First-principles data

PBEsol predicts that the band of the torsion of OH bonded to Si (one mode per cell) at the reacting site after the step O-H* + HfI4 → O-HfI3* + HI on alpha-cristobalite SiO₂ (101) surface carrying 4.9 × 10¹⁴ single silanols/cm² (slab model with a cell area of 1.6 nm²) (remark: not checked against measurements; the product may have lower forms) has an IR intensity per cell from the dynamic dipole normal to the surface of 0.2 km/mol. harmonic transition-state theory on RPBE//rev-vdW-DF2 predicts that the elementary step CH₃CH₂I* → CH₂CH₂I* + H* on the Rh(111) surface precovered by 2.5 Me-amd nm⁻² (1.57 nm² cell, Me-amd: N,N'-dimethylacetamidinate) (remark: may be too fast, as any rise to the separated fragments isn't counted; a reactant or product has no intact minimum; the reactant is unbound in this method, so this means little) has a log10 of the forward rate constant in s⁻¹ at 200 °C of 3.0, a log10 of the forward rate constant in s⁻¹ at 300 °C of 4.7 and a log10 of the forward rate constant in s⁻¹ at 400 °C of 5.9. RPBE//rev-vdW-DF2 gives the reaction Ru(acac)2(CO)2* → Ru(acac)2(CO)* + CO* on Al-terminated RuAl(100) (acac: acetylacetonate) (remark: this method puts whole depositions too far uphill) a ΔE_rxn (species adsorbed separately) of -0.57 eV. DD-PBE0 on HSE06 geometries predicts that Pb on Al's site in α-Al2O3 [R-3c] (charge 0, spin 1/2, about C3 symmetry, nucleus: Al with 6 O at 1.83 to 2.01 Å, 3.37 Å from the atom with the most spin, mean of 3 alike) has a ²⁷Al quadrupolar coupling constant of -6.22 MHz and a ∫(ρ↑ − ρ↓) dV over the atom's Voronoi cell of -0.001 electrons. HSE06 predicts that the phosphorus–oxygen complex (P_Ge–Oᵢ) in zinc-blende SiGe [No. 216] (an ordered alloy, charge 0, spin 1/2, about Cs symmetry, nucleus: Si with 4 Ge at 2.40 to 2.41 Å, 5.99 Å from the atom with the most spin, mean of 2 alike) (remark: this charge is never the stable one; probably depends on the cell's size; sensitive to the k-mesh; the isotropic part lacks core polarization) has a smallest-magnitude principal value of the ²⁹Si hyperfine tensor of -19.8 MHz, a ²⁹Si hyperfine parameter A2 (principal values ordered by magnitude) of -20.8 MHz and a ²⁹Si HF tensor principal value Aii (largest in magnitude) of -23.0 MHz. optB86b-vdW on r²SCAN geometries predicts that solute V atoms in ruthenium monosilicide [No. 221] (chemical-potential range limited by precipitation of the pure elements or by vacancies forming spontaneously, without other compounds as competing phases) (remark: not checked against measurements; the lone guest isn't fully relaxed; this route is in doubt) has an equilibrium Ea for interstitial diffusion from the ground-state site, Ru-rich of 6.65 eV and an equilibrium Ea for interstitial diffusion from the ground-state site, Si-rich of 6.82 eV. LDA gives polar orthorhombic (Pca21) Hf0.5Zr0.5O2 with Y on 12.5% of the cation sites and Mo on 6.25% of the cation sites (stress-free, one quasi-random Hf13Zr13Y4Mo2O64 cell, uniform polarization reversal with oxygen crossing the cation planes, through Pbcm) (remark: not checked against measurements) a transition-state energy for polarization switching, relative to the initial polar state of 163.0 meV per formula unit, a relative energy of the reversed state (initial state = 0, dopants not redistributed) of 3.5 meV per formula unit and a ferroelectric polarization Ps along c, half of the total reversal 2P_s of 70.2 μC cm⁻². rev-vdW-DF2 on r²SCAN+rVV10 geometries gives one N2 molecule in amorphous Ga2O3 (remark: not checked against measurements; a learned potential made the glass; for the intact gas, which may also react with the glass; in some cells one of the path's saddles is unconfirmed, so the barrier may be too low, or a lower path may be missing, or the barrier is only a lower bound for its path) a median permeation activation energy EP (5 cells, maximum along the most favorable pathway through the glass, measured from the free gas) of 4.18 eV and a median diffusion barrier over 5 cells (highest point on the lowest-barrier path through the glass, relative to the lowest-energy site) of 3.34 eV. rev-vdW-DF2 gives cyclo[CH(SiI₃)CHCHCHCH] ring on Si-terminated ZrSi₂(021) with lattice constants c < a < b a shortest adsorbate-to-substrate C–Si bond distance of 2.00 Å, a maximum I-Si bond length within the adsorbate of 2.47 Å, a Si–C bond length in the adsorbate of 1.91 Å and a maximum C-C bond length within the adsorbate of 1.56 Å. rev-vdW-DF2 predicts that the reaction iPr-amd* → CH3CH(CH3)NCCH3* + CH3CH(CH3)N* on Ni/Si-terminated NiSi(010) (axes b < a < c) (iPr-amd: N,N'-diisopropylacetamidinate) has a TS C···N distance (bond cleavage) of 2.13 Å, a rigid-slab imaginary frequency at the first-order saddle point, given as a positive number of 173 cm^-1, a q_ads(TS), net Bader charge of -1.97 e and a ΔE_ZPE‡ for the forward reaction of -0.09 eV. r2SCAN gives boron-site zirconium in boron nitride [No. 216] (neutral charge state with 1 unpaired electron) (remark: the force constants are rough) a stretching force constant between zirconium and each of its 2 nearest nitrogen atoms of 27.9 eV/Å² and a radial force constant per pair for the 3rd to 4th shortest Zr–N distances of 23.2 eV/Å². rev-vdW-DF2 predicts that the band of the antisymmetric C-H stretch of CH3 bonded to three Mo (one mode per cell) at the reacting site after the step GaMe3 → GaMe2* + Me* on clean Mo(110) surface (slab model with a cell area of 1.1 nm²) (remark: such values missed their lab check in r2SCAN+rVV10; the product may have lower forms) has a harmonic vibrational wavenumber ν̃ of 2665 cm^-1.